Task: estimate the HSE06 result for Co on C's site in C (Fd-3m) (net spin 0 μB at charge +1 and 1 μB at charge 0) (remark: such barriers missed their lab check, and real ones can be far lower).
Answer: Marcus capture barrier (hole capture at charge 0) 2.48 eV